DFT results

compound & space group & case & theory & remark & surface energy per unit area [J/m^2] \\
\hline
hexagonal AlNb$_3$O$_6$ & P6$_3$22, #182 & (0001) facet & DFT-r2SCAN & - & 1.53 \\
cubic Ag$_3$VSe$_4$ & P$\bar{4}$3m, #215 & (1 0 0) facet & r²SCAN+rVV10 & may be polar & 0.49 \\
rhombohedral SrIrO$_3$ & R$\bar{3}$, #148 & (0001) facet & DFT-r2SCAN & - & 0.56 \\
monoclinic TlTaO$_3$F$_2$ & Cc, #9 & (7 1 $\bar{1}$) facet & DFT-r2SCAN & perhaps lowered by a distortion & 0.80 \\
Mn1 O6 Ti2 Zn1(10$\bar{1}$4) surface & R3 & - & r²SCAN+U & may be polar & 1.92 \\
NaRhS2 & R-3m & (10-17) surface & DFT-r2SCAN & - & 0.69 \\
orthorhombic Pb$_2$FeOsO$_6$ & Imma, #74 & (0 1 0) facet & DFT-r2SCAN & - & 0.46 \\
tetragonal PbLa$_2$S$_4$ & I$\bar{4}$2d, #122 & (1 0 0) facet & r²SCAN+rVV10 & - & 0.67 \\
trigonal InAl$_2$Sb$_3$ & P3m1, #156 & (01$\bar{1}$4) facet & r²SCAN+rVV10 & - & 0.67 \\
cubic Co$_2$MnGe & Fm$\bar{3}$m, #225 & (1 1 1) facet & DFT-r2SCAN & - & 2.38 \\
monoclinic NiV$_2$Se$_6$ & C2/m, #12 & (4 0 $\bar{3}$) facet, without spin polarization & DFT-r2SCAN & - & 0.11 \\
triclinic TaRe$_5$Te$_8$ & P1, #1 & (0 1 0) facet & r²SCAN+rVV10 & - & 0.39 \\
rhombohedral SrCu$_2$Be & R$\bar{3}$m, #166 & (10$\bar{1}$7) facet & DFT-r2SCAN & - & 1.01 \\
rhombohedral iridium trioxide & R$\bar{3}$c, #167 & (10$\bar{1}$4) facet & DFT-r2SCAN & - & 1.04 \\
Sm4Ti3O12 & R-3 & (10-17) surface & DFT-r2SCAN & - & 1.26 \\
orthorhombic IrPtP$_4$ & Pbca, #61 & (1 0 0) facet & DFT-r2SCAN & - & 1.63 \\